DFT results

Calculations on Al occupying Si sites at the (211) twin boundary of C11b MoSi2 (substituting for Si 1.2 Å from the boundary plane, one solute atom per 0.85 nm²) with r2SCAN meta-GGA (remark: not checked against measurements) yield a segregation energy from a substitutional site in bulk MoSi2 (negative if bound) of -0.07 eV.